Calculated properties

| Crystal | Symmetry | Case | Method | Ca solution energy E_sol [eV] | Solution energy of Ca referenced to its chemical potential at saturation [eV] | Lattice volume change per dissolved calcium atom [Å³] |
|---|---|---|---|---|---|---|
| AlB2-type ZrB2 | P6/mmm | dilute Ca solute | r²SCAN | -0.61 | 0.56 | 3.5 |